Simulation summary

(001) CaAg2GeSe4 surface [I222, no. 23] by r²SCAN+rVV10 → ionization energy 5.46 eV
BiNbO4 [Pnna], (010) surface by DFT-r2SCAN → ionization energy 5.56 eV
β-Al2TiO5 [Cmcm], (011) surface by r²SCAN+U → ionization energy 7.17 eV
(010) Li6Y(BO3)3 surface [P2_1/c, no. 14] by DFT-r2SCAN → ionization energy 5.27 eV